Computed values

Compound, Space group, Case, Theory, Remark, Surface energy [J/m²], lab value
In2Bi, #194, "(11-20) slab, film 11.0 angstroms in thickness", PET-OMAD-S (machine-learned potential), -, 0.4, -
chalcopyrite MgSnAs2, -, "(110) slab, film 8.7 angstroms in thickness", DFT (PBE), -, 0.5, -
CoAg, #166, "(10-10) slab, film 4.6 angstroms in thickness", BLYP, doubtful: it includes the strain energy of another functional's geometry, 0.7, -
ordered Cd0.5Hg0.5Te, #160, "(11-20) slab, film 9.4 angstroms in thickness", DFT (PBE), -, 0.1, -
V2CSi, R-3m, "(11-20) surface, 4.3 Å film", DFT (PBEsol), -, 2.6, -
CaLaCu4Ge4, #12, "(010) slab, film 4.2 angstroms in thickness", PET-OMAD-S (machine-learned potential), -, 1.2, -
Fe2O3 (ferric oxide), #167, "(10-11) slab, film 5.8 angstroms in thickness", r2SCAN meta-GGA, doubtful: it includes the strain energy of another functional's geometry, 1.1, "Fe2O3 (haematite, R-3c): mean surface energy = 1.357 J/m² (surface free energy in vacuo)"
hexagonal lanthanum chloride, -, "(0001) slab, film 8.8 angstroms in thickness", PET-OMat-S (machine-learned potential), -, 0.3, -
MnFe2, P-3m1, "(0001) surface, 9.7 Å film", SevenNet-l3i5 (machine-learned potential), -, 2.1, -
Au4Ag, #166, "(10-11) slab, film 10.1 angstroms in thickness", PBE+D4, doubtful: it includes the strain energy of another functional's geometry, 1.5, -
AlB3N2P2, Cm, "(010) surface, 6.1 Å film", r2SCAN meta-GGA, -, 0.6, -
Ta2O5 (tantalum pentoxide), #65, "(010) slab, film 13.0 angstroms in thickness", PW91, doubtful: it includes the strain energy of another functional's geometry, 0.6, -